Calculated properties

r2SCAN on r2SCAN+rVV10 geometries run on α-cristobalite SiO2(101) with 4.9 single silanols per nm², adsorbed product of the step O-HfCl(OH)2* + H2O → O-Hf(OH)3* + HCl (earlier: HfCl4 binds at O-H and loses Cl as HCl, then H2O replaces the grafted group's Cl with OH, releasing HCl (twice)), coverage 0.61 per nm² (remark: the product may have lower forms) finished: change in vacuum level on adsorption (after minus before) = -0.49 eV